We ran PET-MAD-S 1.6 (machine-learned potential) on Pd3Ag3Sn2 in Pmm2 (-1.6% biaxial strain in the (100) plane) and found that its volume is 17.0 Å^3/atom.